Computed values

- a free-standing (-111) film of 5 cation layers cut from monoclinic (P21/c) Hf0.5Zr0.5O2, Hf and Zr in alternate planes, with 3 H2O taken up on each face per 44 Å² cell: LDA on r²SCAN+rVV10 geometries (remark: the same calculation in r2SCAN+rVV10 missed its lab check) specific surface energy (mean of both faces, relative to the crystal and free H2O at 0 K) -0.39 J m-2, ΔE per adsorbed H2O with respect to the clean film (negative when adsorption is favored) -1.586 eV
- unsupported 12-cation-layer (101) slab cleaved from ferroelectric o-HfO2 (Pca21), c-axis polarization, per 36 Å² cell: 1 extra OH⁻ on the positive side, 1 extra H⁺ on the negative side: LDA on r²SCAN+rVV10 geometries (remark: not checked against measurements) specific surface energy (mean of both faces, relative to the crystal and free H2O at 0 K) 1.41 J m-2, E − E_ref (ref.: bulk monoclinic P21/c with isolated H2O at 0 K) 315.5 meV per cation, ΔE_bulk of the parent phase relative to the m-phase (P21/c) 48.6 meV per cation, ΔE per surface charge pair added by H2O uptake, vs. the bare slab (negative if favorable) -4.325 eV
- a free-standing (-111) film of 5 cation layers cut from monoclinic (P21/c) ZrO2, with 1 H2O taken up on each face per 44 Å² cell: r²SCAN on r²SCAN+rVV10 geometries (remark: the same calculation in r2SCAN+rVV10 missed its lab check) specific surface energy (mean of both faces, relative to the crystal and free H2O at 0 K) 0.64 J m-2, ΔE per adsorbed H2O with respect to the clean film (negative when adsorption is favored) -1.388 eV